Calculated properties

* HfO<sub>2</sub>(-111) (monoclinic, hydroxylated, 2.3 terminal OH nm⁻² + 2.3 bridging OH nm⁻²), surface Hf atom (bonded to 6 O, and to N of the adsorbate; 1.8 Å below the adsorbate-free surface's top heavy atom; one of 2 alike) beside the adsorbed product of the step O-H* + Zr(NMe2)4 → O-Zr(NMe2)3* + HNMe2, θ = 0.76 nm⁻²: HSE06 ΔSCF on r²SCAN+rVV10 geometries (remark: its lab check passed, but had no case like this; the product may have lower forms; less sure for a transition metal in a compound) core-level Hf 4f7/2 binding-energy shift (relative to the substrate's own line) -0.01 eV